Calculated properties

1. CdHgS₂ in R3m: PET-MAD-S 1.6 (machine-learned potential) cell volume per atom 25.8 Å³/atom
2. MoSiC₂ in P3m1: DFT-PBE cell volume per atom 11.7 Å³/atom
3. AlGaTeSe in P3m1: PET-OMat-S+D3(BJ) (machine-learned potential) formation energy from the elements -0.43 eV/atom
4. BiPO₄ in Cmcm, (001) facet, d_slab = 10.8 Å: HSE06@PBE IP 8.27 eV